Calculations on the junction between In0.25Ga0.75As0.0625P0.9375 and Al0.75In0.25As, strained to In0.125Al0.875As (001) with HSE06+SOC yield a hole barrier from the first layer into the second of 0.0666 eV and a calculated second layer's gap of 1.90 eV.
With r2SCAN+rVV10, we obtain for cubic GaN(111)A/trigonal SrMg2N2(0001), lattice match 2 a work of separation of 2.33 J/m², a shortest distance across of 2.10 Å and an interface dipole of 1.54 eV.